* elementary step SiBrCl2* + * → SiCl2* + Br* on C54-TiSi2(111) with Si termination: optB88-vdW//rev-vdW-DF2 (remark: the same calculation in rev-vdW-DF2 missed its lab check) forward activation barrier from the adsorbed reactant 0.13 eV
* dissociation of adsorbed Al(CH3CH(CH2)CH3)F into adsorbed AlF and CH3CH(CH2)CH3 on Al-terminated Al3Ta(110): r²SCAN+rVV10//rev-vdW-DF2 (remark: the same calculation in rev-vdW-DF2 missed its lab check; the saddle has no imaginary mode on a rigid slab; the top lies below the separated reactants or products) forward activation barrier from the adsorbed reactant 0.97 eV
* MoOBr3* dissociation to MoOBr2* and Br* on the Mo/N termination of β-Mo2N(001): optB88-vdW//rev-vdW-DF2 (remark: the same calculation in rev-vdW-DF2 missed its lab check) forward activation barrier from the adsorbed reactant 0.21 eV
* the reaction SiH2Cl* → SiHCl* + H* on Si-terminated PtSi(011) (axes b < a < c): rev-vdW-DF2 (remark: this method missed its lab check) forward activation barrier from the adsorbed reactant 0.50 eV